First-principles data

When K2SrSnTe4 (I-42m, no. 121) is calculated with GGA-PBEsol, the hole effective mass (harmonic mean over directions) is 0.857 m₀, the isotropic shear modulus μ (Hill approximation) is 4.46 GPa, the VRH-averaged elastic modulus E is 12.38 GPa, the c11 is 32.17 GPa and the c12 is 6.06 GPa.
We ran r2SCAN+D3(BJ) on Ga5As4Sb (Imm2, no. 44) and found that its hole effective mass (harmonic mean over directions) is 0.116 m₀.